RaSb2O6 (No. 162), +3% biaxial strain in the (0001) plane by DFT (r2SCAN) → computed smallest direct gap 2.953 eV
Co3Pt (No. 139), -1.5% uniaxial strain along [001] by DFT (PBEsol) → volume 11.7 Å³ per atom
Ga2ScB3N6 (No. 189), on the lattice of Ga2AlB3N6 by HSE06+D3 (remark: doubtful) → mean electron mass 1.35 electron masses
Rb2TiWN4 (No. 82), +1% biaxial strain in the (001) plane by LAK → computed band gap 2.21 eV
HgCu7 (No. 225) by GFN1-xTB (tight binding) → bulk modulus 59 GPa
SrBi2SnO6 (No. 146), -2.4% biaxial strain in the (10-10) plane by EV93 → mean electron mass 0.73 electron masses
CaNbS3 (No. 221) by DFT (r2SCAN) → volume 22.2 Å³ per atom
In2CoAu3Sn3 (P3m1), on the lattice of In2AgAu3Sn3 by DFT (r2SCAN) (remark: doubtful) → spin polarisation near the Fermi level -42.65 %
NiOF3 (C2/m), -0.8% uniaxial strain along [010] by PBEsol+DMFT → largest lasting moment of a d shell in the paramagnet 1.863 μB, largest instantaneous moment of a d shell 1.897 μB
LiNbO3-type zinc metastannate (No. 161), +1.5% biaxial strain in the (11-20) plane by hybrid DFT (HSE06) → computed smallest direct gap 2.946 eV, hole mass (harmonic mean over directions) 2.180 m_e, energy relative to the unstrained cell 4.573 meV/atom, mean in-plane stress, positive in tension 4.491 GPa [observed: unstrained ZnSnO3 (R3c): band gap = 3.4 eV]
SnO2 (Pnma) by DFT (r2SCAN) → density 7.144 g/cm³, mean distance to the nearest neighbour 2.098 Å, lattice constant a 7.807 Å, lattice constant b 3.338 Å, lattice constant c 5.376 Å, mean distance from the Sn site to its 7 nearest neighbours 2.146 Å [observed: SnO2 (tetragonal, P42/mnm): density = 7 g/cm³]
Fe2Ni9Si (No. 123) by DFT (r2SCAN) → energy of formation -0.22 eV per atom
Sn3P4 (P-43m), at 2 GPa by hybrid DFT (HSE06) → computed smallest direct gap 1.446 eV
CdCu7O8 (No. 156), -1% biaxial strain in the (0001) plane by DFT (r2SCAN) → density of states within about 0.4 eV of the Fermi level 1.007 states/eV per atom, energy relative to the unstrained cell 1.040 meV/atom, mean in-plane stress, positive in tension -1.424 GPa
Pt2VS6 (No. 12) by rVV10+SOC → net moment 0.11 μB per atom
Pb3Cd2S5 (No. 12) by DFT (r2SCAN) → hole mass (harmonic mean over directions) 0.289 m_e
TaW2BC (Pmc21) by MACE-MPA-0 (machine-learned potential) → energy of formation -0.03 eV per atom
TiTa3B4 (No. 25), +2.4% uniaxial strain along [001], other dimensions held by DFT (r2SCAN) → mean distance to the nearest neighbour 2.128 Å, shortest distance from Ta to its first shell of neighbours 2.396 Å, longest distance from Ta to its first shell of neighbours 2.676 Å
Ba2CdN2 (No. 139), +0.5% uniaxial strain along [110] by DFT (r2SCAN) → volume 24.2 Å³ per atom
Ta2WFe (No. 123), spins alternating (110) planes by BLYP+SOC → net moment 0.00 μB per atom
Fe3Cd (No. 223) by PBEsol+SOC → density of states within about 0.2 eV of the Fermi level 1.094 states/eV per atom, largest spin moment on one atom 2.554 μB, largest orbital moment on one atom, in size 0.064 μB
CrAu3 (No. 221) by PET-OMat-S (machine-learned potential) → lowest optical phonon at the zone centre (negative if imaginary) 72.34 cm⁻¹
AgZn5Ga4 (No. 166) by r2SCAN+SOC → density of states within about 0.2 eV of the Fermi level 0.268 states/eV per atom
HfPdSb (P-62m), +1% biaxial strain in the (0001) plane, other dimensions held by BLYP → density of states within about 0.2 eV of the Fermi level 0.771 states/eV per atom
hexalithium uranate (No. 166), +3% biaxial strain in the (0001) plane by PBEsol+U+SOC → hole mass (harmonic mean over directions) 2.333 m_e, energy relative to the unstrained cell 11.29 meV/atom, mean in-plane stress, positive in tension 5.083 GPa
copper zinc silicon selenide (No. 31) by BEEF-vdW → onset of strong absorption (10 per μm) 2.326 eV, reflectance at 589 nm 29.62 %, refractive index at 589 nm 3.357, extinction coefficient at 589 nm 0.311, refractive index at 193 nm 2.058, extinction coefficient at 193 nm 2.065
C10H18Br2N4S2Sn (No. 2), at 1 GPa by HSE06+D3(BJ) → computed band gap 4.54 eV
ZrWSe2Te2 (P-3m1) by rev-vdW-DF2 → energy of formation -0.48 eV per atom
C4H8N10O8 (No. 2) by BLYP+D3 → computed smallest direct gap 2.429 eV
CdZrSi2O7 (No. 5), -3% uniaxial strain along [100] by BEEF-vdW (remark: doubtful) → hole mass (harmonic mean over directions) 2.140 m_e
C10H8Br2Fe (No. 4), at 3 GPa by HSE12s → computed smallest direct gap 5.520 eV
brookite titanium dioxide, +2.25% shear strain between [010] and [001] by GFN1-xTB (tight binding) (remark: doubtful) → mean electron mass 2.81 electron masses [observed: unstrained TiO2 (anatase, I41/amd): electron mass = 1 m_e (smallest effective mass, slightly oxygen-deficient)]